Simulation summary

At the B2GP-PLYP-D3(BJ)//ωB97X-D3(BJ) level, the gas-phase dissociation LaH(NEtMe)2 → LaH(NEtMe) + NEtMe (remark: not checked against measurements) shows a 0 K bond dissociation energy of 3.58 eV.
According to ωB97M-V//ωB97X-D3(BJ), the gas-phase dissociation Co(CO)(NO)(thf) → Co(CO)(thf) + NO (thf: tetrahydrofuran) (remark: not checked against measurements; spin-contaminated) has a 0 K bond dissociation energy of 1.65 eV.
At the PBE0-D3(BJ)//ωB97X-D3(BJ) level, the gas-phase dissociation FeCpEt(CO)2 → FeCpEt(CO) + CO (remark: not checked against measurements; a ground state's spin is unsure) shows a 0 K bond dissociation energy of 1.42 eV.
According to PBE0-D3(BJ)//ωB97X-D3(BJ), cleavage of the Mn(CF3)(CO)3–CO bond in gas-phase Mn(CF3)(CO)4 (remark: not checked against measurements) has a 0 K bond dissociation energy of 1.54 eV.